formula  case  method  remark  product-state length of the newly formed H–O bond [Å]  product-state length of the newly formed N–Si bond [Å]
amorphous SiO2 with 4.1 F per nm²  reaction aniline → NHPh* + H* (by N-H scission, opening one of the surface's Si-O bonds), 1.45 nm² cell  r2SCAN+rVV10  one patch of a glass that a learned potential made; the slab has a lower form  0.98  1.70